formula, case, functional, remark, result
"H/Si(001)-(2×1), H-covered everywhere but the reaction site", "reaction AsCl3(g) → AsCl2* + Cl* (dissociative adsorption) at the two atoms of one dimer (bare Si and bare Si), 2.36 nm² cell", HSE06-D3(BJ)//r²SCAN+rVV10, not checked against measurements, adsorption energy before reaction (negative if bound) -0.66 eV; reaction energy (from the separated reactants to the product) -3.30 eV
"F-covered SiO₂(0001) (α-quartz, 9.7 F/nm²)", "etch step (*O)2SiF2 + CH3F(g) → (*O)SiF3 + *OCH3 (CH3F breaking the Si-O back bond), 1.44 nm² cell", RPBE//r²SCAN+rVV10, not checked against measurements, "adsorption energy before reaction (negative if bound) 0.14 eV; reaction energy (from the separated reactants to the product) 1.22 eV; reaction energy (from the separated reactants to the product, at the best site found) 1.08 eV"
otherwise hydrogen-covered silicon (110) surface, "reaction Si2H6(g) → SiH3* + SiH3* (dissociative adsorption) at two bonded surface atoms (bare Ge and bare Ge), 1.25 nm² cell", HSE06-D3(BJ)//r²SCAN+rVV10 with a CCSD(T) cluster correction, not checked against measurements, adsorption energy before reaction (negative if bound) -0.45 eV; reaction energy (from the separated reactants to the product) -2.28 eV
H-terminated Ge(100)-(2×1) with one H per dimer atom, "reaction Ge-H* + MoO2Cl2 → Ge-MoO2Cl* + HCl (ligand exchange on a hydrogen-ended surface), 1.28 nm² cell", r²SCAN+rVV10, not checked against measurements, "adsorption energy before reaction (negative if bound) -0.48 eV; reaction energy (from the separated reactants to the separated products) 0.44 eV; reaction energy (from the separated reactants to the adsorbed products, before desorption) 0.18 eV; desorption energy of the gaseous product 0.25 eV"